First-principles data

SevenNet-0 (machine-learned potential) run on Sn6CuAu5 in P-3m1 finished: shear modulus (Hill average) = 9.63 GPa, Young's modulus (Hill average) = 27.62 GPa, elastic constant C11 = 77.83 GPa, elastic constant C12 = 66.31 GPa, elastic constant C13 = 61.64 GPa, elastic constant C33 = 92.32 GPa
MACE-MPA-0 (machine-learned potential) run on InGa2AlO6 in R3 (remark: without LO-TO splitting) finished: top optical phonon = 647 cm⁻¹
r²SCAN run on Sn2Te3Se in R-3m finished: bulk modulus = 27 GPa
PBE run on hafnium nickel tin half-Heusler finished: calculated smallest direct gap = 1.101 eV
SevenNet-l3i5+D3(BJ) (machine-learned potential) run on TiSiO4 in P-6m2 finished: lowest optical phonon at the zone centre (negative if imaginary) = -48.08 cm⁻¹
r²SCAN run on VMnO3 in R3c finished: energy of formation = -2.40 eV per atom
GFN1-xTB (tight binding) run on Bi3SbTe6 in R3m, (0001)-plane biaxial strain: +2% finished: energy relative to the unstrained cell = 4.239 meV/atom, mean in-plane stress, positive in tension = 1.122 GPa
PBE run on NiLaSi in I41md finished: energy of formation = -0.73 eV per atom